Calculations on Y2Al3 in Fdd2 with G0W0 from r2SCAN yield an excited-electron lifetime at 2 eV from one-shot GW of 5.3 fs, an electron inelastic mean free path λ at 2 eV in the G0W0 approximation of 1.7 nm, an electron inelastic mean free path λ at 5 eV in the G0W0 approximation of 0.3 nm, a G0W0 hole lifetime at 2 eV of 3.3 fs and a G0W0 hole inelastic mean free path at 2 eV of 1.3 nm.